reaction SiH3-H + OH⁻ in water with N(CH3)4⁺, breaking the Si-H bond, 3 more waters included explicitly, 1 mol dm⁻³ etchant with its components already associated, proceeds associatively
functional: r2SCAN-D4/SMD//B3LYP-D4
remark: this method missed its lab check; no saddle was found, so a constrained structure stands in for it
ΔG_TS2 relative to the free reactants (Si-H breaking, T = 25 °C): 46.9 kJ/mol

IrF6 adsorbed on Al/Ir-terminated IrAl(110) precovered with 3.9 C2H5 per nm², 1.02 nm² cell
functional: r2SCAN+rVV10//rev-vdW-DF2
remark: the same calculation in rev-vdW-DF2 missed its lab check on clean surfaces
chemisorption or physisorption energy (negative if bound): -5.35 eV

product complex for the gas-phase ligand-exchange reaction NiCl2 + AlI3 → NiClI + AlClI2, multiplicity = 3
functional: r2SCAN-D4//ωB97X-D3(BJ) (ωB97X-V for some structures)
remark: not checked against measurements
enthalpy relative to the separated reactants at 298 K: -203.8 kJ/mol

SiO2/4H-SiC stack with (0001) and (000-1) interfaces, C atom (bonded to 4 Si at 1.86 to 1.93 Å; 2.1 Å from the defect's centre; 6.3 Å into the 4H-SiC from the interface at the Si face (0001) of 4H-SiC) at a Si vacancy (charge -2; 5.8 Å into the 4H-SiC from the interface at the Si face (0001) of 4H-SiC) in a stack
functional: HSE06
remark: one small model of the interface
ground-state intrinsic atomic orbital charge q_IAO of C: -1.12 e

nitrided SiO2 on Si0.75Ge0.25(110) strained to silicon, Si dangling bond (backed by two Si and one Ge) (charge 0; spin moment 1 μB; 0.7 Å into the Si0.75Ge0.25 from the interface; nearest its centre are Si at 0.0 Å, Si at 2.3 Å and Si at 2.3 Å) in a stack
functional: PBEsol on HSE06 geometries
remark: atoms' shifts narrowly missed their lab check; one small model of the interface
defect-induced initial-state O 1s core-level shift for one atom 3.9 Å from the defect center: -0.01 eV
initial-state ΔBE(Si 2p) due to the defect (avg. of 2 atoms, 3.9 Å from defect center): -0.01 eV
defect-induced initial-state Ge 2p core-level shift for one atom 3.9 Å from the defect center: 0.00 eV
defect-induced initial-state O 1s core-level shift for one atom 4.0 Å from the defect center: -0.02 eV
defect-induced initial-state Si 2p core-level shift for one atom 4.0 Å from the defect center: 0.00 eV
defect-induced initial-state Si 2p core-level shift for one atom 4.1 Å from the defect center: -0.01 eV

wurtzite GaN, V_Ga-Mn_Ga, charge +2, spin 5/2, about Cs symmetry, nucleus: Mn with 4 N at 1.68 to 1.87 Å, part of the defect and with the most spin
functional: DD-PBE0 on HSE06 geometries
remark: a state with opposed spins is lower; the ground state is unsure
net unpaired spin inside the atomic Voronoi polyhedron: 2.063 electrons

3C polytype of SiC (F-43m) with selenium substituting for 3.12% of the silicon at a dopant density of 1.5×10²¹ cm⁻³, neutral impurities periodically arranged on sites of -43m symmetry, undoped crystal's r2SCAN cell dimensions, no spin-orbit interaction
functional: r2SCAN
remark: not checked against measurements; another form is close in energy, and other methods may prefer it
retained spectral weight (unfolded band, Fermi surface): 56 %
Se-derived fraction of the band at the Fermi level EF: 18 %
replaced-atom character of the undoped band at the Fermi surface: 2.2 %

aqueous cleavage of the Si-O bond of Si-OH at a bridgehead of the cage Si(OSiH2O)3SiH (a cluster model of SiO2) by acid hydrolysis with H3O⁺, microsolvated by 3 extra waters, 1 mol/L etchant, associative route
functional: ωB97M-V/C-PCM//B3LYP-D4
remark: this method missed its lab check; the change with temperature is unreliable; probably too high, as the hydronium must stay beside the bond
log10 of the Eyring rate constant per bond (s⁻¹) at 80 °C and 1 M etchant: -1.8
log10 of the Eyring rate constant per bond (s⁻¹) at 160 °C and 1 M etchant: -1.0

amorphous oxide with a metal composition of In:Ga:Zn = 2:3:1, O atom (bonded to 1 In and 2 Ga; 2.79 Å from the defect) at interstitial H (charge +1; as a hydroxyl; nearest metals Ga at 2.5 Å, In at 2.6 Å, In at 2.8 Å, In at 2.8 Å and In at 3.1 Å)
functional: r2SCAN
remark: such values missed their lab check; a learned potential made the glass
¹⁷O QCC (C_Q): 4.99 MHz
electric-field-gradient (EFG) asymmetry η: 0.03

a-HfO2 on monolayer WS2, O atom (bonded to 3 Hf at 1.99 to 2.12 Å; 3.9 Å from the defect's centre; 3.3 Å into the amorphous HfO2 from the interface) at an O vacancy (charge +2; 2.1 Å into the amorphous HfO2 from the interface) in a stack
functional: HSE06 ΔSCF on HSE06+D3(BJ) geometries
remark: atoms' shifts narrowly missed their lab check; one small model of the interface; includes a wider rearrangement of the stack
O 1s CLS vs. the same atom with the defect absent: 1.07 eV

vacuum-separated HfO2 (001) slab containing 6 cation planes and constructed from the tetragonal structure (space group P42/nmc), each surface loses 1 O per 25 Å² cell and gains 2 Cl per O lost, hkl referred to a 3.6 × 3.6 × 5.2 Å cell
functional: one-shot HSE06 on r2SCAN+rVV10 orbitals and geometries
remark: not checked against measurements; it may have no barrier to the lower form; only metastable
specific surface energy (mean of both faces, relative to the crystal and free HCl and H2O at 0 K): 1.4 J m-2
formation energy relative to bulk monoclinic P21/c and gas-phase HCl and H2O at 0 K: 517.2 meV per cation

Cu in Fm-3m, solute Sb on the (111) surface, unreconstructed, with the B step (close-packed, with a triangular microfacet), on the vicinal (332) surface with terraces 11.7 Å wide, one Sb per 7.6 Å of step, with Sb in place of a top-layer Cu atom at the step's foot
functional: PBEsol
remark: converged only to about 0.04 eV
change in work function (Φ − Φ_clean): 0.08 eV

ferroelectric Pca2_1 ZrO2(111) film sandwiched between Ru(0001) electrodes under short-circuit conditions, 6 cation planes thick, hcp Ru strained to fit the film, abrupt single-domain model, polarization counted from cubic fluorite, polarized from bottom to top, with one O vacancy just under cation plane 3 from the bottom (by its place in the cubic fluorite), on a site that is threefold in the bulk, one per 46 Å², neutral cell
functional: r2SCAN+rVV10
remark: not checked against measurements; includes a change in the film far from the defect
uncorrected vacancy formation energy referenced to O2 at 0 K: 6.29 eV

a-InZnO (In:Zn = 2:1), O atom (neighbours In at 2.03 Å (which has 4 O), In at 2.05 Å (4 O), In at 2.17 Å (6 O); 2.59 Å from the defect) at an O vacancy (charge +2; the missing O was bonded to 4 In; nearest metals In at 2.4 Å, In at 2.5 Å, In at 2.5 Å, In at 2.7 Å and Zn at 3.5 Å), spectrum broadened by 1 eV, photon energies calibrated using the experimental ZnO peak
functional: r2SCAN with a full core hole
remark: not checked against measurements; a learned potential made the glass
O K-edge absorption cross section at the 1st of 3 peaks: 0.90 Mb
peak absorption cross section at the oxygen K edge (2nd peak out of 3): 0.54 Mb
O K-edge XANES peak cross-section (peak 3 of 3): 0.40 Mb

the reaction C2H6* → 2 CH3* on Ir(100)
functional: harmonic transition-state theory on optB88-vdW//rev-vdW-DF2
remark: the same calculation in rev-vdW-DF2 missed its lab check on barriers; only an estimate, as no saddle converged
log10 of the forward rate constant in s⁻¹ at 200 °C: -3.5
log10 of the forward rate constant in s⁻¹ at 300 °C: -0.8
log10 of the forward rate constant in s⁻¹ at 400 °C: 1.1
log₁₀(k_−1/s⁻¹), reverse step, per site with θ = 1 for each reacting adsorbate, T = 300 °C: -0.5
log10 of the fraction of gas-phase collisions with the surface that lead to reaction at 300 °C: -11.9

NF3 on clean β-Si3N4(0001), 0.67 intact molecules per nm²
functional: r2SCAN+rVV10
remark: the surface is metastable, as it has a lower form; at best metastable, as a reacted form is lower in r2SCAN+rVV10
sum of the net atomic Bader charges over the adsorbate: -0.01 e
vacuum level shift ΔE_vac due to adsorption: -0.38 eV

hexagonal La2O3, Bi_La, total magnetic moment 0 μB for q = 0 and 1 μB for q = -1, metastable configuration at q = 0
functional: r2SCAN
remark: one charge is never the lowest (negative U); such energies were too low in their lab check
vertical photoionization energy for electron emission from charge state -1: 2.22 eV

W(110), with half a layer of O in threefold hollows (2×1), surface O atom (bonded to 3 W, and to Si of the adsorbate; 0.3 Å above the adsorbate-free surface's top heavy atom) beside the adsorbed product of the step SiMe3(NMe2) → SiMe3* + NMe2*, coverage 0.88 per nm²
functional: r2SCAN on r2SCAN+rVV10 geometries
remark: the product may have lower forms
O Bader charge (ground state): -1.44 e
net Bader charge of the core-ionized oxygen atom, core-hole charge included: -0.92 e

unsupported 6-cation-layer ZrO2 (001) slab cleaved from the monoclinic P21/c phase, p(2×1), clean surfaces, 2 Y on Zr sites plus 1 O vacancy per 54 Å², dopants one cation layer below the surface
functional: r2SCAN+rVV10
remark: not checked against measurements; includes a lasting rearrangement of the host; the k-mesh can miss a band edge
depth of the valence band maximum below the vacuum level of the face near the dopants: 7.54 eV
IE (face away from the dopants): 8.11 eV
electron affinity (E_vac − EC), near-dopant face: 3.33 eV
far-side electron affinity: 3.90 eV
calculated band gap (counting any surface states): 4.2 eV

ZrB2 in #191, In_Zr
functional: PBEsol on r2SCAN geometries
remark: not checked against measurements; may not be converged with the cell's size
solution energy of In relative to bulk In and bulk Zr: 5.72 eV

free-standing rutile (P42/mnm) TiO2(110) slab with 6 cation layers, p(2×1), clean surfaces, 1 La on Ti sites plus 1 H interstitial per 38 Å², dopants in the top cation layer
functional: r2SCAN+rVV10
remark: not checked against measurements
average ECN of La: 4.4
average bond length around lanthanum: 2.294 Å
average Bader charge of La: 2.13 e
nearest La–H separation: 3.06 Å
average change in bond vectors far from the dopants: 0.01 Å

ordered Hf0.5Zr0.5O2 in #7, Y_Hf-Al_Hf, polar orthorhombic phase, Hf and Zr in alternate (001) planes, charge -1, spin 1/2, about C1 symmetry, nucleus: Zr with 7 O at 2.06 to 2.33 Å, 3.62 Å from the atom with the most spin
functional: DD-PBE0 on HSE06 geometries
remark: this charge is never the stable one; the isotropic part lacks core polarization
b(⁹¹Zr) (axial hf coupling, A∥ = a + 2b): -0.47 MHz

(111) surface of nickel carrying 1.2 F per nm² on the terrace, etch step *Ni + *F → NiF(g) (the Ni is an adatom, and takes F from the terrace), A = 0.83 nm² per surface cell
functional: r2SCAN+rVV10
remark: not checked against measurements; a higher saddle may lie on the way; the open-shell product is less sure
overall barrier including desorption (largest rise from any state to a later one): 3.56 eV

cubic Y2O3, N_O, charge +4, C1 symmetry, local vibrational mode: the highest of 3
functional: r2SCAN
remark: its lab check passed, but had no case like this
change in harmonic vibrational frequency on ¹⁵N labelling of the ¹⁴N atom of the defect: -21.4 cm⁻¹

clean Ta(110), C atom (in C14H17Ru; bonded to H and 2 C, and to 3 Ta of the surface) of reacted Ru(EtCp)2 (split into C14H17Ru (on Ta) and H (on Ta)), θ = 0.81 nm⁻²
functional: RPBE ΔSCF on r2SCAN+rVV10 geometries
remark: not checked against measurements; other products may be lower
core-level C 1s binding-energy shift (relative to C bonded to H, 2 C and Ru in gaseous Ru(EtCp)2, the higher in binding energy of 2 such, after adding the adsorbate-free surface's work function): -0.57 eV

V adatom on Al(111)
functional: r2SCAN+rVV10
remark: this method missed its lab check on barriers
minimum activation energy for surface diffusion by hopping: 0.053 eV

ordered Mg0.125Zn0.875Se in #216, Bi_Se, ordered alloy, 16e Wyckoff site, 4-fold Zn coordination, average bond length 2.47 Å
functional: HSE06
remark: spin-orbit coupling matters here, and is left out; the host's gap may be too narrow; not checked against measurements
(0/+1) donor level above the valence band: 0.74 eV
donor ionization energy (0/+1): 1.75 eV
acceptor ionization energy (-1/0): 1.30 eV
(-1/0) acceptor level below the conduction band: 1.19 eV

the aqueous cleavage of the Si-O bond of SiH2(GeH3)-OH (a cluster model of SiGe) by F⁻, 3 further explicit waters, etchant at 1 mol/L, associative path
functional: PBE0-D3(BJ)/SMD//B3LYP-D4
remark: this method missed its lab check
Gibbs energy change ΔG for forming the prereaction complex from the separated reactants at 25 °C: 18.6 kJ/mol
Gibbs free energy of the intermediate (adduct) relative to the separated reactants at 25 °C: 36.2 kJ/mol

dissociation of adsorbed SiF2N(CH3)2 into adsorbed N(CH3)2 and SiF2 on Ni/Si-terminated NiSi(010) (lattice parameters b < a < c)
functional: optB88-vdW//rev-vdW-DF2
remark: the same calculation in rev-vdW-DF2 missed its lab check
barrier height from the adsorbed reactant to the transition state: 0.66 eV

exchange reaction NbBr5(g) + BCl3(g) → NbBr4Cl(g) + BBrCl2(g)
functional: ωB97M-V//ωB97X-D3(BJ)
remark: not checked against measurements
ΔrH(298 K): 10.5 kJ/mol
ΔG of reaction at 100 °C and 1 bar: 4.1 kJ/mol
ΔG of reaction at 200 °C and 1 bar: 2.2 kJ/mol
ΔG of reaction at 300 °C and 1 bar: 0.3 kJ/mol
ΔG of reaction at 400 °C and 1 bar: -1.7 kJ/mol

second transition state in the aqueous oxidation of the Si-H bond of Si(OSiH3)(SiH3)2-H (a cluster model of silicon's native oxide) by H2O2 with NH3, 3 further explicit waters, etchant at 1 mol/L, its parts already together, multistep oxidation; at this point: H-O forms, Si-H breaks, O-O breaks and H transfer
functional: ωB97M-V/SMD//B3LYP-D4
remark: probably too high, as this functional overestimates saddles with a long O-O bond
Si-H WBO (bond to leaving group): 0.52
IAO atomic charge at the Si centre: 0.87 e
partial charge on the leaving hydrogen from intrinsic atomic orbital analysis: -0.16 e

ZB GaN containing 37.5% zinc and 12.5% molybdenum (cation basis), fully relaxed Ga24Zn18Mo6N48 supercell, one special quasi-random structure
functional: r2SCAN+rVV10
cell volume per cation: 23.69 Å^3